DFT-LDA run on C1 Si7 (Amm2, orthorhombic) finished: average DOS within approximately ±0.2 eV of the Fermi level = 0.110 states/eV per atom